B1 NbC, -4.5% biaxial strain in the (111) plane, other dimensions held
functional: MEAM (force field)
remark: without LO-TO splitting
top optical phonon: 551 cm-1
lab value: unstrained NbC (Fm-3m): zone-centre TO phonon = 17 THz, or 567 cm⁻¹ (zone-centre optical mode, TO and LO not distinguished)